Calculated properties

Compound	System	Functional	Remark	Energy of the transition state relative to the gas-phase reactant [eV]
the reaction SiHCl3* → SiHCl2* + Cl* on Si-terminated TaSi2(10-12) precovered with 7.9 Cl per nm²	1.53 nm² cell	rev-vdW-DF2	this method missed its lab check on clean surfaces' barriers; the layer has a lower arrangement that the search missed; the surface itself rearranges; counts from the reactant's rearranged layer; the top may be too high, as its layer is in a higher form than the reactant's; may include a further rebuilding of the surface	1.53